an isolated pair of neutral Mo and Xe atoms, lowest electronic state found, relative to the separate atoms by scalar-relativistic PBE0 (remark: not checked against measurements) => interaction energy (2.4 Å apart) 1.655 eV, interaction energy (2.6 Å apart) 0.812 eV, interaction energy (2.8 Å apart) 0.405 eV, interaction energy (3 Å apart) 0.205 eV, interaction energy (3.25 Å apart) 0.087 eV, interaction energy (3.5 Å apart) 0.034 eV
gaseous F3NO, name: trifluoramine oxide by binary-encounter-Bethe (BEB) theory on Hartree-Fock orbitals with an ωB97M-V threshold (remark: not checked against measurements) => electron-impact ionization rate coefficient (Maxwellian electrons, kT = 2 eV) 1.1e-17 m³/s, electron-impact ionization rate coefficient (Maxwellian electrons, kT = 3 eV) 1.8e-16 m³/s, electron-impact ionization rate coefficient (Maxwellian electrons, kT = 5 eV) 2.1e-15 m³/s, electron-impact ionization rate coefficient (Maxwellian electrons, kT = 10 eV) 1.9e-14 m³/s
4H-SiC (P63mc), Zn on Si's site, in its lowest form at each charge by r²SCAN (remark: the spin is unsure; not checked against measurements) => relaxation volume (charge 0) 4.7 Å³, slope of the formation energy with tensile biaxial strain in the (001) plane (charge 0) -54 meV/%, slope of the formation energy with tensile strain under uniaxial stress along [100] (charge 0) -21 meV/%
bare α-Al2O3(0001), C atom (in C4H10Ga; bonded to 2 H, C and Ga) of reacted GaEt3 (split into C4H10Ga (on Al and O) and C2H5 (on Al)), coverage 0.73 per nm² by r2SCAN on r2SCAN+rVV10 geometries (remark: other products may be lower) => Bader charge of C (ground state) -0.33 e, Bader charge of C (with the core hole, counting its charge) -1.15 e, adsorbate's gain of Bader electrons with the core hole (which overstates the charge transfer) 0.19
CH<sub>3</sub>CH<sub>2</sub>CH<sub>2</sub>CH<sub>3</sub>* dissociation to CH<sub>3</sub>CH<sub>2</sub>CH<sub>2</sub>CH<sub>2</sub>* + H* at the (110) surface of molybdenum by harmonic transition-state theory on RPBE//rev-vdW-DF2 => log10 of the backward rate constant in s⁻¹ (300 °C, per site at unit coverages) 2.2, log10 of the reaction probability per collision from the gas (300 °C) -13.3
the reaction CH3CCHC(CH3)O* → CH3CCHCCH3* + O* on Al/Sc-terminated Al3Sc(111) by optB88-vdW//rev-vdW-DF2 (remark: not checked against measurements) => reaction energy (each species adsorbed separately) -1.76 eV
amorphous indium gallium zinc oxide with an atomic ratio of In:Ga:Zn = 1:3:2, In atom (bonded to 6 O; 3.44 Å from the defect) at interstitial H (charge +1; as a hydroxyl; nearest metals Ga at 2.3 Å, Zn at 2.7 Å, In at 2.7 Å, Ga at 2.9 Å and In at 2.9 Å) by HSE06 on r2SCAN geometries (remark: such values missed their lab check, which had only other elements; a learned potential made the glass) => quadrupole coupling C_Q of ¹¹⁵In 131 MHz
amorphous Si<sub>46</sub>N<sub>32</sub>C<sub>26</sub>H<sub>28</sub> (SiCN:H, [H] = 21 at.%), reaction Si-H + H2O → Si-OH + H2 of one molecule with one Si-H bond, at one 1.49 Å bond picked for a low transition state and for a low product, with the attacked Si bonded to 1 H and 3 N, and the leaving H to 1 Si by transition-state theory on r2SCAN+rVV10 (remark: not checked against measurements; the glass is a bond-switching model; this glass's gap and easiest reactions may be those of defects; may be several orders of magnitude too high; no tunnelling or back reaction) => log10 of the rate constant in s⁻¹ (once the molecule is beside the bond, 25 °C) -10.9, log10 of the rate per bond in s⁻¹ (in equilibrium with the gas at 1 bar, 25 °C) -10.9
a-HfO<sub>2</sub> with an OH site density of 6.7 sites/nm², reaction O-H* + Hf(NMe2)4 → O-Hf(NMe2)3* + HNMe2 (Hf(NMe2)4 = tetrakis(dimethylamido)hafnium) at a full inhibitor layer of aniline (bound by aniline + OH* → C6H6N* + H2O; 4.2 per nm²), 1.19 nm² cell, gas at 10 Pa by transition-state theory on r2SCAN+rVV10 (remark: not checked against measurements; a surface atom is drawn up, over an unknown barrier; an unconfirmed saddle; one patch of a glass that a learned potential made; with estimated vibrations) => log10 of the prefactor of the reaction from the adsorbed state in s⁻¹ (250 °C) 9.9, log10 of the rate constant of the reaction from the adsorbed state in s⁻¹ (250 °C) -13.0
freestanding (-111)-oriented monoclinic ZrO<sub>2</sub> (P21/c) thin film with a thickness of 6 cation layers, bare, doped with 1 Si for Zr per 44 Å² cell, dopants in the outermost cation layer by PBEsol on r2SCAN+rVV10 geometries (remark: not checked against measurements) => solution energy (taking up α-cristobalite and giving off monoclinic ZrO2) 0.883 eV per Si, change on doping in the vacuum-level step (face near the dopants minus far face) 0.65 eV
dissociation of adsorbed NH<sub>2</sub>CH<sub>2</sub>CH<sub>2</sub>NH<sub>2</sub> into adsorbed NH<sub>2</sub>CH<sub>2</sub>CH<sub>2</sub>NH and H on the Al/Ni-terminated NiAl(110) surface by optB88-vdW//rev-vdW-DF2 (remark: the same calculation in rev-vdW-DF2 missed its lab check) => activation barrier from the adsorbed reactant 0.84 eV, energy of the transition state relative to the gas-phase reactant -0.73 eV
bare Si(001)-2×1, band of the umbrella of SiH3 bonded to C (mixed with the antisymmetric deformation of SiH3 bonded to C; one mode per cell) at the reacting site after the step SiH4(g) → SiH3* + H* (at the two atoms of one dimer (bare Si and bare C)), 2.4 nm² cell by r2SCAN+rVV10 (remark: the structure has an imaginary mode, so may not be a minimum; the product may have lower forms) => harmonic wavenumber 946 cm-1, harmonic wavenumber with D in place of H 690 cm-1